First-principles data

MgZnS2 (Pmc21) / r2SCAN / rigidity modulus: 25.9 GPa / tensile modulus: 68.9 GPa / Poisson's ratio ν: 0.33 / density ρ: 3.02 g/cm^3 / bulk modulus under hydrostatic loading: 68.0 GPa / universal anisotropy: 0.15
MgPd3Au2 (P-62m) / r2SCAN / rigidity modulus: 43.7 GPa / tensile modulus: 119 GPa / Poisson's ratio ν: 0.37 / density ρ: 12.8 g/cm^3 / bulk modulus under hydrostatic loading: 147 GPa / universal anisotropy: 0.29
C22H34CoN2O20Zn (P-1) / r2SCAN+U+rVV10 / rigidity modulus: 12.0 GPa / tensile modulus: 31.7 GPa / Poisson's ratio ν: 0.32 / density ρ: 1.84 g/cm^3 / bulk modulus under hydrostatic loading: 21.2 GPa / universal anisotropy: 4.2
CrTiAsO6 (P-31c) / r2SCAN+U / rigidity modulus: 121 GPa / tensile modulus: 304 GPa / Poisson's ratio ν: 0.26 / density ρ: 5.09 g/cm^3 / bulk modulus under hydrostatic loading: 205 GPa / universal anisotropy: 0.17
Y4GaSnN (Cmcm) / r2SCAN / rigidity modulus: 50.3 GPa / tensile modulus: 124 GPa / Poisson's ratio ν: 0.24 / density ρ: 5.44 g/cm^3 / bulk modulus under hydrostatic loading: 77.9 GPa / universal anisotropy: 0.34
Ba4HfS6 (R-3c) / r2SCAN+rVV10 / rigidity modulus: 30.1 GPa / tensile modulus: 75.2 GPa / Poisson's ratio ν: 0.25 / density ρ: 4.92 g/cm^3 / bulk modulus under hydrostatic loading: 49.7 GPa / universal anisotropy: 0.17
MgZrRh2 (Fm-3m) / r2SCAN / rigidity modulus: 70.7 GPa / tensile modulus: 185 GPa / Poisson's ratio ν: 0.31 / density ρ: 8.27 g/cm^3 / bulk modulus under hydrostatic loading: 163 GPa / universal anisotropy: 0.01
PrFe2Si2 (I4/mmm) / r2SCAN / rigidity modulus: 68.7 GPa / tensile modulus: 172 GPa / Poisson's ratio ν: 0.26 / density ρ: 6.12 g/cm^3 / bulk modulus under hydrostatic loading: 117 GPa / universal anisotropy: 0.23
ScCu2Ge2 (I4/mmm) / r2SCAN / rigidity modulus: 55.0 GPa / tensile modulus: 142 GPa / Poisson's ratio ν: 0.29 / density ρ: 6.74 g/cm^3 / bulk modulus under hydrostatic loading: 114 GPa / universal anisotropy: 0.13
SrYIn4O8 (R3m) / r2SCAN / rigidity modulus: 34.5 GPa / tensile modulus: 95.0 GPa / Poisson's ratio ν: 0.38 / density ρ: 6.00 g/cm^3 / bulk modulus under hydrostatic loading: 127 GPa / universal anisotropy: 0.35
K3SnSe3 (P21/c) / r2SCAN+rVV10 / rigidity modulus: 11.4 GPa / tensile modulus: 28.9 GPa / Poisson's ratio ν: 0.26 / density ρ: 3.42 g/cm^3 / bulk modulus under hydrostatic loading: 20.2 GPa / universal anisotropy: 0.17 [observed: K3SnSe3 (monoclinic): density 3.395 g/cm³ (203 K, X-ray density)]
ZrTiRh2 (Cmcm) / r2SCAN / rigidity modulus: 58.2 GPa / tensile modulus: 158 GPa / Poisson's ratio ν: 0.36 / density ρ: 8.69 g/cm^3 / bulk modulus under hydrostatic loading: 182 GPa / universal anisotropy: 0.80